Calculated properties

## α-cristobalite SiO2(101) with 4.9 single silanols per nm², band of the O-H stretch of weakly hydrogen-bonded OH bonded to Si (the higher in wavenumber of 2 such; one mode per cell) at the reacting site before the step O-SiMe3* + Sn(NMe2)4 → O-Sn(NMe2)3* + SiMe3(NMe2) (earlier: SiMe3(NMe2) binds at O-H and loses NMe2 as HNMe2), 1.6 nm² cell
rev-vdW-DF2 results
bond length averaged over the stretching bonds: 0.976 Å